First-principles data

Compound, Space group, System, Method, Result
WC-type MoN, P-6m2, -, r²SCAN+DMFT at 600 K, "minimum of the magnetic-ion character at the VBM and at the CBM (DMFT, 0 if gapless or if the gap is set by a wide band) 0.00 %"
Sr2LaScO5, P2_12_12, -, DFT (r2SCAN), D_calc 5.23 g/cm3; formation energy with respect to competing phases 41 meV atom⁻¹; energy of cohesion 6.27 eV/atom
La5CuTi2O7S5, Pmm2, -, DFT (r2SCAN), ΔHf -2.84 eV/atom
Ni3B2, P4/mbm, dilute Zn solute, DFT (r2SCAN), Ni-site substitutional solution enthalpy of Zn 0.10 eV; solution energy of Zn on the Ni site at saturation 0.42 eV; ΔV per Zn-for-Ni substitution 2.6 Å^3